compound & symmetry & system & theory & result \\
\hline
wurtz-kesterite Ag₂S₄SiZn & - & Se at the S position (Se_S) (site 2 of 4), 1 of 16 replaced & DFT-r2SCAN & substitution energy 0.4 eV \\
PRuSe(010) surface & P2₁/c & 5.9 Å slab & DFT-PBEsol & ionization potential 4.9 eV \\